* ordered In<sub>0.75</sub>Al<sub>0.25</sub>As [P-43m, No. 215], Ir atom occupying an In lattice site, ordered alloy: r²SCAN+rVV10 with HSE06 band edges (remark: such peaks were too low in GaN) emission peak if radiative (hole capture at charge 0) 0.37 eV
* cubic zinc sulfide, W atom occupying a Zn lattice site: r²SCAN with HSE06 band edges (remark: such peaks were too low in GaN) emission peak if radiative (electron capture at charge +2) 1.54 eV